| Compound | Symmetry | Case | Method | Result |
|---|---|---|---|---|
| monoclinic Se3 W1 | P2, no. 3 | - | r²SCAN+rVV10 | density 6.62 g/cm³; energy above competing phases 49 meV/atom; cohesive energy 4.54 eV/atom |
| triclinic Pt2 Se1 | P-1, no. 2 | - | r²SCAN+rVV10 | formation energy -0.2 eV/atom |
| hexagonal B3 Pd7 | P6_3mc, no. 186 | (21-31) surface plane | r2SCAN | surface energy 1.6 J/m2 |
| rhombohedral Bi2 Po2 Te1 | R-3m, no. 166 | - | r²SCAN+rVV10 | density 8.85 g/cm³; energy above competing phases -15 meV/atom; cohesive energy 2.71 eV/atom |